Computed values

With HSE06 (relaxed in HSE06), we obtain for the V_O-2H complex in a-InGaZnO₄ (remark: a learned potential made the glass; not checked against measurements) a standard deviation across sites of the minimum single-step activation energy for 2 M–H → M–H + OH (M = metal, q = 0) of 0.34 eV and a σ of the lowest single-hop E_m over sites (H transfer from metal to metal, charge 0) of 0.46 eV.